First-principles data

## CuS₃ScSr (P2₁/m)
DFT-r2SCAN results
band-gap shift per unit pressure: -15.0 meV/GPa
calculated band gap volume deformation potential: 0.96 eV
calculated V(∂Eg^dir/∂V): 0.35 eV
bulk modulus −V(∂P/∂V): 64.1 GPa

## AlFeO₅P (P2₁/c)
r²SCAN+U results
band-gap shift per unit pressure: -5.7 meV/GPa
calculated band gap volume deformation potential: 0.51 eV
calculated V(∂Eg^dir/∂V): 0.50 eV
logarithmic volume derivative of the magnetic moment: 0.03
bulk modulus −V(∂P/∂V): 90.1 GPa

## lithium holmium tetraphosphate (C2/c)
DFT-r2SCAN results
remark: 4f levels left out
band-gap shift per unit pressure: 57.2 meV/GPa
calculated band gap volume deformation potential: -3.45 eV
calculated V(∂Eg^dir/∂V): -3.51 eV
bulk modulus −V(∂P/∂V): 60.2 GPa

## cesium bisulfate (P2₁/c)
DFT-r2SCAN results
band-gap shift per unit pressure: 213 meV/GPa
calculated band gap volume deformation potential: -3.79 eV
calculated V(∂Eg^dir/∂V): -3.71 eV
bulk modulus −V(∂P/∂V): 17.7 GPa

## beta-zirconium diiodide
r²SCAN+rVV10 results
band-gap shift per unit pressure: -30.7 meV/GPa
calculated band gap volume deformation potential: 0.71 eV
calculated V(∂Eg^dir/∂V): 1.01 eV
bulk modulus −V(∂P/∂V): 23.2 GPa

## zinc hexafluoroantimonate (P1̄)
r²SCAN+rVV10 results
band-gap shift per unit pressure: 18.2 meV/GPa
calculated band gap volume deformation potential: -0.51 eV
calculated V(∂Eg^dir/∂V): -0.63 eV
bulk modulus −V(∂P/∂V): 28.2 GPa

## pseudo-hollandite Cr₅Se₈Tl
DFT-r2SCAN results
band-gap shift per unit pressure: -59.2 meV/GPa
calculated band gap volume deformation potential: 3.05 eV
calculated V(∂Eg^dir/∂V): 0.83 eV
logarithmic volume derivative of the magnetic moment: 0.39
bulk modulus −V(∂P/∂V): 51.4 GPa

## Ag₂GeO₅Ti (Cmc2₁)
DFT-r2SCAN results
band-gap shift per unit pressure: 20.2 meV/GPa
calculated band gap volume deformation potential: -1.54 eV
calculated V(∂Eg^dir/∂V): -1.54 eV
bulk modulus −V(∂P/∂V): 76.2 GPa

## As₄Cu₃La₃ (I4̄3d)
DFT-r2SCAN results
band-gap shift per unit pressure: 8.6 meV/GPa
calculated band gap volume deformation potential: -0.71 eV
calculated V(∂Eg^dir/∂V): -0.71 eV
bulk modulus −V(∂P/∂V): 83.2 GPa

## Ba₂F₁₁Mn₂ (P3₂)
r²SCAN+U results
band-gap shift per unit pressure: -22.8 meV/GPa
calculated band gap volume deformation potential: 0.91 eV
calculated V(∂Eg^dir/∂V): 0.91 eV
logarithmic volume derivative of the magnetic moment: 0.04
bulk modulus −V(∂P/∂V): 40.0 GPa

## praseodymium oxytelluride (I4/mmm)
DFT-r2SCAN results
remark: 4f levels left out
band-gap shift per unit pressure: 28.4 meV/GPa
calculated band gap volume deformation potential: -2.13 eV
bulk modulus −V(∂P/∂V): 75.0 GPa

## Nd2Pt2O7 (Fd-3m)
DFT-r2SCAN results
remark: 4f levels left out
band-gap shift per unit pressure: 12.2 meV/GPa
calculated band gap volume deformation potential: -2.46 eV
calculated V(∂Eg^dir/∂V): -3.33 eV
bulk modulus −V(∂P/∂V): 202 GPa